First-principles data

With r2SCAN+U, we obtain for AgMnCrCl6 in P-31c, No. 163 a magnetisation of 0.46 T. With r2SCAN+U, we obtain for ScAlV2O6 in P1 a magnetisation of 0.46 T. Calculations on Hf8Ti2FeSb5 in I422 with r2SCAN yield a magnetisation of 0.076 T and a spin polarisation at Fermi level of -20 %. Calculations on Ce7IrBr12 in R-3 with r2SCAN+U yield a magnetisation of 0.062 T and a spin polarisation at Fermi level of 9 %. With r2SCAN+U, we obtain for NiPt(BO3)2 in R-3, No. 148 a magnetisation of 0.26 T. With r2SCAN, we obtain for CuPdO3 in Cmc2_1, No. 36 a magnetisation of 0.22 T and a spin polarisation at Fermi level of -99 %. Calculations on Mn4Co2GeSi in P-4m2 with r2SCAN yield a magnetisation of 0.24 T and a spin polarisation at Fermi level of 75 %. With r2SCAN+U+rVV10, we obtain for Cs3Ag2MnCl8 in P-3m1, No. 164 a magnetisation of 0.11 T and a spin polarisation at Fermi level of 100 %.